Relaxed structures from a DFT study of Li on Ga's site next to S on O's site in Ga2O3 (C2/m); at a 6-fold site of Ga and a 4-fold site of O

They can include metastable forms, forms that only their symmetry keeps from distorting, and reference structures, such as a clean host or a free molecule. Many lattices were held, and may come from another functional. Learned potentials proposed many of the starting structures, and made any amorphous part.

A supercell with the defect (31 Ga, 1 Li, 47 O and 1 S atoms, charge +2), relaxed in r2SCAN:
80
Lattice="-7.5171 -1.5199 5.6388 -6.1283 7.5996 -0.0022 -4.7395 -7.5996 -5.6432" pbc="T T T"
O -8.802 -3.193 -5.175
Ga -6.956 -6.164 -4.573
Ga -7.037 -3.201 -4.406
O -11.02 -1.529 -4.401
O -5.074 -6.053 -4.28
Ga -4.108 -4.514 -3.986
Ga -10.193 -3.125 -3.922
Ga -10.209 0.063 -3.897
O -7.242 -7.693 -3.451
O -7.307 -1.504 -3.521
O -7.35 -4.695 -3.347
O -3.594 -1.51 -2.277
O -9.709 -3.049 -2.174
O -9.687 -0.011 -2.168
O -9.747 3.023 -2.238
O -9.674 -6.139 -2.136
Ga -12.836 -3.06 -1.866
Ga -6.859 -1.512 -1.689
Ga -12.997 -0.02 -1.653
Ga -6.82 -4.591 -1.592
Ga -6.768 1.581 -1.583
O -11.976 -4.583 -1.378
O -5.85 -3.035 -1.436
O -11.985 -1.539 -1.365
O -5.847 0.002 -1.391
O -5.763 3.11 -1.372
O -11.98 1.478 -1.323
Ga -3.9 -3.038 -1.128
Ga -3.919 -0.026 -1.091
Ga -10.063 1.515 -1.05
Ga -10.056 -4.56 -1.021
Ga -10.069 -1.517 -1.007
Ga -10.122 -7.529 -0.862
O -8.144 4.541 -0.457
O -8.172 -1.516 -0.364
O -2.026 -0.005 -0.385
O -8.178 -4.559 -0.328
O -14.326 -0.027 -0.327
O -8.154 1.51 -0.35
O -10.27 -3.028 0.343
O -4.06 -1.547 0.27
O -10.203 3.048 0.292
O -10.255 -6.018 0.393
O -10.243 0.008 0.36
O -4.094 1.435 0.399
O -16.34 -1.349 0.481
Ga -8.245 6.067 0.908
Ga -8.296 2.998 0.961
Ga -8.387 -3.01 1.054
Ga -8.351 0.004 1.05
Ga -14.469 1.597 1.081
Ga -14.545 -1.336 1.236
O -12.656 -4.529 1.306
O -6.453 -3.045 1.323
O -12.629 -1.475 1.349
O -6.42 -0.048 1.436
O -12.552 1.551 1.447
O -6.399 2.952 1.372
Ga -5.428 -1.559 1.487
Ga -11.564 3.063 1.517
Ga -11.637 -3.011 1.61
Ga -11.554 0.014 1.684
Ga -5.405 1.454 1.741
O -8.513 4.555 2.017
O -8.747 -4.519 2.186
O -8.763 -1.489 2.175
O -8.712 1.526 2.195
O -14.834 0.147 2.31
O -10.836 3.241 3.287
O -10.833 5.887 3.273
O -11.097 0.034 3.466
Ga -8.216 -1.534 3.923
Ga -14.308 3.094 3.917
Ga -8.242 1.492 3.967
O -13.329 4.592 4.106
S -10.462 4.569 4.084
O -7.205 -0.018 4.243
Ga -11.467 1.438 4.771
O -9.574 1.536 5.292
Li -12.246 4.569 5.516

A supercell with the defect (31 Ga, 1 Li, 47 O and 1 S atoms, charge +2), relaxed in HSE06:
80
Lattice="-7.5171 -1.5199 5.6388 -6.1283 7.5996 -0.0022 -4.7395 -7.5996 -5.6432" pbc="T T T"
O -8.795 -3.194 -5.167
Ga -6.953 -6.17 -4.567
Ga -7.036 -3.202 -4.399
O -11.012 -1.529 -4.406
O -5.071 -6.057 -4.284
Ga -4.121 -4.516 -3.986
Ga -10.195 -3.124 -3.931
Ga -10.213 0.059 -3.901
O -7.289 -1.502 -3.516
O -7.217 -7.696 -3.449
O -7.329 -4.693 -3.345
O -3.621 -1.514 -2.285
O -9.75 -3.048 -2.177
O -9.723 -0.009 -2.168
O -9.773 3.021 -2.241
O -9.703 -6.134 -2.132
Ga -12.817 -3.06 -1.891
Ga -6.855 -1.513 -1.683
Ga -6.822 -4.592 -1.589
Ga -12.997 -0.022 -1.65
Ga -6.764 1.581 -1.579
O -11.99 -4.581 -1.373
O -5.861 -3.037 -1.433
O -12 -1.543 -1.355
O -5.854 0.001 -1.385
O -5.763 3.108 -1.365
O -11.993 1.478 -1.318
Ga -3.901 -3.04 -1.135
Ga -3.922 -0.033 -1.099
Ga -10.073 1.516 -1.051
Ga -10.064 -4.556 -1.021
Ga -10.078 -1.515 -1.006
Ga -10.129 -7.513 -0.843
O -8.146 4.541 -0.474
O -8.179 -1.516 -0.375
O -2.029 -0.009 -0.394
O -8.155 1.511 -0.359
O -8.186 -4.56 -0.336
O -14.332 -0.025 -0.333
O -4.06 -1.549 0.268
O -10.201 3.044 0.293
O -10.258 -6.012 0.408
O -10.271 -3.026 0.353
O -10.245 0.008 0.372
O -4.091 1.432 0.417
O -16.335 -1.343 0.491
Ga -8.241 6.067 0.899
Ga -8.29 2.992 0.955
Ga -8.386 -3.007 1.057
Ga -8.35 0.002 1.051
Ga -14.463 1.603 1.084
Ga -14.543 -1.331 1.245
O -12.658 -4.531 1.305
O -6.448 -3.043 1.309
O -12.627 -1.472 1.35
O -6.412 -0.052 1.43
O -12.543 1.558 1.443
O -6.39 2.951 1.367
Ga -5.43 -1.56 1.475
Ga -11.564 3.069 1.507
Ga -11.648 -3.011 1.604
Ga -11.561 0.018 1.686
Ga -5.415 1.451 1.746
O -8.481 4.553 2
O -8.717 -4.517 2.187
O -8.736 -1.489 2.178
O -8.684 1.523 2.194
O -14.809 0.15 2.311
O -10.833 3.259 3.266
O -10.829 5.873 3.251
O -11.123 0.027 3.469
Ga -8.208 -1.532 3.926
Ga -14.301 3.093 3.919
Ga -8.243 1.493 3.969
O -13.341 4.593 4.117
S -10.446 4.57 4.053
O -7.209 -0.015 4.251
Ga -11.473 1.422 4.789
O -9.58 1.533 5.282
Li -12.227 4.574 5.498

A supercell with the defect (31 Ga, 1 Li, 47 O and 1 S atoms, charge +2), relaxed in PBEsol:
80
Lattice="-7.5171 -1.5199 5.6388 -6.1283 7.5996 -0.0022 -4.7395 -7.5996 -5.6432" pbc="T T T"
O -8.798 -3.184 -5.178
Ga -6.955 -6.164 -4.569
Ga -7.035 -3.199 -4.401
O -11.016 -1.529 -4.404
O -5.071 -6.055 -4.281
Ga -4.11 -4.515 -3.985
Ga -10.19 -3.125 -3.917
Ga -10.207 0.063 -3.893
O -7.245 -7.693 -3.451
O -7.31 -1.504 -3.517
O -7.357 -4.693 -3.346
O -3.588 -1.511 -2.278
O -9.7 -3.048 -2.172
O -9.681 -0.012 -2.166
O -9.741 3.022 -2.239
O -9.667 -6.14 -2.135
Ga -12.842 -3.062 -1.862
Ga -6.858 -1.514 -1.684
Ga -12.997 -0.023 -1.654
Ga -6.821 -4.592 -1.592
Ga -6.766 1.58 -1.582
O -11.978 -4.583 -1.378
O -5.852 -3.037 -1.439
O -11.988 -1.542 -1.364
O -5.848 0.001 -1.39
O -5.765 3.111 -1.37
O -11.984 1.477 -1.322
Ga -3.899 -3.038 -1.132
Ga -3.918 -0.026 -1.096
Ga -10.065 1.516 -1.052
Ga -10.056 -4.561 -1.024
Ga -10.072 -1.518 -1.006
Ga -10.124 -7.53 -0.861
O -8.142 4.542 -0.455
O -8.173 -1.515 -0.361
O -2.025 -0.006 -0.384
O -8.178 -4.56 -0.326
O -14.326 -0.03 -0.327
O -8.152 1.511 -0.349
O -10.271 -3.029 0.344
O -4.059 -1.547 0.267
O -10.202 3.048 0.288
O -10.256 -6.02 0.394
O -10.245 0.01 0.36
O -4.094 1.436 0.401
O -16.337 -1.355 0.48
Ga -8.243 6.067 0.913
Ga -8.292 2.998 0.965
Ga -8.389 -3.01 1.06
Ga -8.35 0.004 1.054
Ga -14.467 1.596 1.083
Ga -14.542 -1.338 1.243
O -12.654 -4.53 1.304
O -6.453 -3.044 1.318
O -12.625 -1.474 1.349
O -6.418 -0.048 1.439
O -6.394 2.954 1.375
Ga -5.429 -1.558 1.481
O -12.55 1.553 1.451
Ga -11.565 3.065 1.51
Ga -11.639 -3.011 1.612
Ga -11.554 0.016 1.686
Ga -5.406 1.454 1.745
O -8.518 4.555 2.019
O -8.755 -4.521 2.187
O -8.773 -1.488 2.177
O -8.716 1.525 2.195
O -14.839 0.146 2.311
O -10.837 3.234 3.28
O -10.833 5.894 3.267
O -11.092 0.034 3.468
Ga -8.215 -1.534 3.922
Ga -14.309 3.096 3.915
Ga -8.242 1.493 3.965
O -13.327 4.592 4.092
S -10.475 4.569 4.084
O -7.208 -0.017 4.243
Ga -11.469 1.439 4.772
O -9.574 1.538 5.292
Li -12.258 4.571 5.511

A supercell with the defect (31 Ga, 1 Li, 47 O and 1 S atoms, charge +2), relaxed in RPBE:
80
Lattice="-7.5171 -1.5199 5.6388 -6.1283 7.5996 -0.0022 -4.7395 -7.5996 -5.6432" pbc="T T T"
O -8.811 -3.172 -5.196
Ga -6.965 -6.157 -4.569
Ga -7.046 -3.194 -4.403
O -11.025 -1.527 -4.397
O -5.079 -6.05 -4.264
Ga -4.104 -4.507 -3.987
Ga -10.185 -3.125 -3.911
Ga -10.201 0.068 -3.889
O -7.349 -1.506 -3.516
O -7.301 -7.687 -3.445
O -7.403 -4.689 -3.342
O -3.542 -1.508 -2.279
O -9.635 -3.048 -2.179
O -9.62 -0.014 -2.175
O -9.698 3.027 -2.245
O -9.613 -6.152 -2.144
Ga -12.852 -3.064 -1.833
Ga -6.864 -1.513 -1.689
Ga -13.003 -0.018 -1.657
Ga -6.819 -4.59 -1.597
Ga -6.769 1.58 -1.584
O -5.84 -3.034 -1.458
O -11.963 -4.587 -1.388
O -11.973 -1.537 -1.385
O -5.838 0 -1.405
O -5.763 3.113 -1.383
O -11.971 1.477 -1.334
Ga -3.891 -3.036 -1.13
Ga -3.908 -0.018 -1.101
Ga -10.049 1.516 -1.061
Ga -10.038 -4.568 -1.035
Ga -10.056 -1.519 -1.015
Ga -10.112 -7.551 -0.885
O -2.013 -0.004 -0.374
O -8.13 4.542 -0.434
O -8.161 -4.561 -0.313
O -8.156 -1.516 -0.344
O -14.313 -0.033 -0.314
O -8.143 1.51 -0.336
O -10.276 -3.033 0.331
O -4.069 -1.545 0.271
O -10.252 0.009 0.345
O -10.213 3.051 0.289
O -10.262 -6.027 0.378
O -4.105 1.441 0.378
O -16.347 -1.369 0.461
Ga -8.254 6.068 0.932
Ga -8.303 3.003 0.982
Ga -8.397 -3.014 1.07
Ga -8.358 0.004 1.063
Ga -14.48 1.588 1.091
Ga -14.552 -1.347 1.243
O -12.66 -4.522 1.294
O -6.455 -3.047 1.335
O -12.63 -1.482 1.34
O -6.403 2.954 1.393
Ga -5.427 -1.558 1.501
O -6.426 -0.047 1.461
O -12.56 1.548 1.469
Ga -11.562 3.059 1.529
Ga -11.627 -3.012 1.618
Ga -11.549 0.009 1.682
Ga -5.393 1.455 1.742
O -8.564 4.557 2.047
O -8.808 -4.525 2.197
O -8.822 -1.489 2.185
O -8.768 1.527 2.204
O -14.886 0.136 2.318
O -10.817 3.223 3.312
O -10.814 5.904 3.301
O -11.046 0.042 3.455
Ga -8.217 -1.54 3.919
Ga -14.313 3.1 3.915
Ga -8.244 1.49 3.964
O -13.303 4.591 4.066
S -10.471 4.568 4.125
O -7.203 -0.021 4.232
Ga -11.459 1.46 4.742
O -9.563 1.542 5.302
Li -12.28 4.57 5.515
